r2SCAN with HSE06 band edges predicts that a La vacancy in La4SiO8 in Pnma, #62 (4c (0.22, 0.25, 0.03)) has a charge-state transition level (+/0) referenced to the VBM of 1.02 eV, a donor ionization energy (+/0) of 4.68 eV, a charge-state transition level (2-/3-) referenced to the VBM of 1.56 eV and a charge-state transition level (2-/3-) under the CBM of 4.14 eV.